Computed values

1. CuBSeS [Cc], fluorine substitutional on selenium, Δμ at the growth limit of lowest defect ΔHf: r2SCAN with HSE06 band edges formation energy (EF = Eg/2) 2.19 eV
2. GdNiP [P63/mmc], (10-10) surface plane, outermost layer a half layer of Gd, subsurface NiP: DFT-r2SCAN surface energy per unit area 1.87 J m⁻²
3. Ag2CdGeTe2Se2 [C2], (001) surface plane, outermost layer a half layer of Cd, subsurface Te, from the bulk band edges: r2SCAN+rVV10 conduction band minimum below the vacuum level 4.91 eV
4. hemisodium phosphate [P21/c], (10-2) surface plane, outermost layer H, subsurface H and O, from the bulk band edges: DFT-HSE06 conduction band minimum below the vacuum level 1.53 eV
5. RbPaS3 [Pm-3m], W on Pa's site: r2SCAN+rVV10 with HSE06 band edges number of unpaired electrons per defect of charge +1 0.00, number of unpaired electrons per defect of charge 0 1, number of unpaired electrons per defect of charge -1 2, number of unpaired electrons per defect of charge -2 3
6. Cu2HfTe3 [C2/m], I on Te's site, site 4i at 0.42 0 0.64, in the growth that favours it most: r2SCAN with HSE06 band edges formation energy at the VBM for charge state +1 0.80 eV, formation energy at the VBM for charge state 0 1.29 eV
7. cubic RbNiF3 [Pm-3m], (110) surface, ending in half a plane of F over RbNiF, from the bulk band edges: DFT-HSE06 E_vac − E_VBM 8.91 eV
8. Tm2Au2In [P4/mbm], (110) surface plane, outermost layer 2 In, subsurface Tm and, on the other side, outermost layer Tm, subsurface Au: DFT-r2SCAN average surface energy of the two slab faces 1.33 J m⁻², average isotropic surface stress (positive = tensile) 0.8 N/m
9. IGZO [P2/m], pair made of a tin substitutional on gallium and a zinc vacancy, atomically ordered alloy: DFT-HSE06 Eb for EF at midgap (energy cost of separating the pair) 0.98 eV, Eb for EF at the CBM (energy cost of separating the pair) 0.98 eV
10. GeAt4O12 [P-1], interstitial hydrogen: r2SCAN with HSE06 band edges E_ZPL (hole capture, initial charge 0) 2.19 eV, relaxation energy E_rel (hole capture, initial charge 0) 1.17 eV, average phonon energy ⟨ħω⟩ for hole trapping at a defect of charge 0 48 meV, Huang–Rhys factor (lower bound) for hole capture in the 0 charge state 24.4, classical hole capture barrier (q = 0) 0.22 eV, peak photon energy emitted if hole capture by the 0 charge state is radiative 1.02 eV
11. CuHg2AlSe4 [I-4], interstitial hydrogen, Δμ at the growth limit of lowest defect ΔHf: r2SCAN+rVV10 with HSE06 band edges formation energy (EF = Eg/2) 1.22 eV
12. CuGaxB1−xSe2 (x = 0.5) [I-42d], statistically disordered mixed crystal: DFT-r2SCAN alloy formation energy relative to the end members 26.3 meV/atom, Ω (regular solution model) 0.420 eV per shared site, density 5.64 g cm⁻³, excess volume relative to Vegard's law 0.0 %